DFT results

Q: What does DFT-r2SCAN give for an O atom (bonded to 1 In and 2 Zn; 2.67 Å from the defect) at interstitial H (charge -1; as H on metal; nearest metals Zn at 1.6 Å, In at 2.0 Å, In at 2.7 Å, Zn at 2.7 Å and Zn at 2.8 Å) in a-InZnO (In:Zn = 1:1) (remark: not checked against measurements; a learned potential made the glass; usually not the lowest form at this charge; includes a lasting rearrangement of the glass; without the cell's charged background, about 0.2 eV higher per unit of positive charge; with the core hole its sign may differ)?
A: The initial-state O 1s core-level binding energy shift relative to the O average in the defect-free film is -0.05 eV and the O 1s BE shift (initial state only, same atom, defective minus pristine) is -0.05 eV.

Q: What does DFT-r2SCAN give for an O atom (bonded to 2 In and 1 Ga; 3.28 Å from the defect) at an O vacancy with one H 4.0 Å away (charge -1; as H on metal; the missing O was bonded to 2 In and 1 Ga; the metals nearest to the vacant site are Zn at 1.7 Å, In at 2.0 Å, In at 2.5 Å, Zn at 3.0 Å and Ga at 3.5 Å) in a-InGaZnO4 (cooling rate 270 K/ps) (remark: not checked against measurements; a learned potential made the glass; it may ionize in a larger cell; metals trap two of the electrons, and in HSE06 such forms are almost never as stable as charge +1; without the cell's charged background, about 0.2 eV higher per unit of positive charge; with the core hole its sign may differ)?
A: The initial-state O 1s core-level binding energy shift relative to the O average in the defect-free film is 0.13 eV and the O 1s BE shift (initial state only, same atom, defective minus pristine) is 0.06 eV.